Computed values

## AlCuRu$_4$Mo$_2$ in R$\bar{3}$m
DFT-LDA results
density of states within about 0.4 eV of the Fermi level: 0.454 states/eV per atom

## RhLa$_6$P$_2$S$_3$ in C2/m
DFT (PBEsol) results
density of states within about 0.4 eV of the Fermi level: 0.460 states/eV per atom

## Fe$_4$HfMg in F$\bar{4}$3m, neutral Fe-on-Hf antisite, supercell of 24 atoms
optB86b-vdW results
density of states within about 0.4 eV of the Fermi level: 0.879 states/eV per atom
spin polarisation near the Fermi level: 2.46 %
net spin moment of the cell: 26.36 μB
largest spin moment on one atom: 2.557 μB

## Ca3Pd2 in R-3, neutral Ca-on-Pd antisite, 30-atom cell
r2SCAN meta-GGA results
density of states within about 0.4 eV of the Fermi level: 0.478 states/eV per atom